First-principles data

r²SCAN (on a learned potential's structures, which DFT didn't relax again where its forces were small, with any size correction from that potential's own relaxations) run on SmPaO4 (R-3m, rhombohedral) finished: migration energy Em of Cu_i along the easiest route = 1.70 eV
r²SCAN run on Pd7Al13 (Pm, monoclinic) finished: average volume per atom = 16.1 A^3/atom
r²SCAN run on Hf6Pd16Ga7 (Fm-3m) finished: net spin moment = 0.00 μ_B/atom
r²SCAN run on K3NaC24 (Pmm2, orthorhombic) finished: shear modulus μ = 80 GPa, modulus of elasticity in tension = 194 GPa